When SnAg2MgS4 (I-4) is calculated with DFT-PBEsol, the directionally averaged hole effective mass (harmonic mean) is 0.362 m0, the G_VRH is 15.41 GPa, the Hill Young's modulus EH is 42.62 GPa, the C11 is 72.21 GPa, the C12 is 55.12 GPa and the C13 is 54.33 GPa.
We ran DFT-HSE06 on CdSbP (C2) and found that its formation enthalpy is -0.07 eV atom⁻¹.
When half-Heusler TiIrAs (F-43m) is calculated with RPA@r2SCAN, the formation enthalpy is -0.85 eV atom⁻¹.
We ran GFN1-xTB (tight binding) on Al6As5Sb (P-4m2) and found that its lowest optical-branch frequency at the BZ center (negative for an imaginary mode) is -36.62 1/cm.
We ran DFT-r2SCAN on YNi2GeP (I4mm) and found that its ρλ along the c-axis is 9.106 10⁻¹⁶ Ω m².
We ran r2SCAN+rVV10 on Pt5TiP (P4/mmm) and found that its V/N is 15.1 Å³/atom.
When cubic magnesium peroxide (-3% isotropic strain within the (001) plane) is calculated with GAM, the E_strain is 16.36 meV atom⁻¹ and the average of the two in-plane principal stresses (tension taken as positive) is -9.018 GPa.
When SnHgCuNaSSe3 (P1) is calculated with DFT-HSE06, the V/N is 26.7 Å³/atom.
When IrNi (P4/mmm) (on the lattice of IrRh) is calculated with N12, the theoretical band gap Eg is 0.00 eV.
When SnGe3RuP4 (P1) is calculated with LAK, the directionally averaged hole effective mass (harmonic mean) is 1.153 m0.
We ran LAK on ZnRhIrTa (I-4m2) (uniaxially strained by +0.75% along [001]) and found that its V/N is 15.2 Å³/atom.
When AlY3O (Pm-3m) is calculated with DFT-HSE06, the D(E) averaged from about 0.2 eV below to about 0.2 eV above EF is 0.413 states/eV per atom.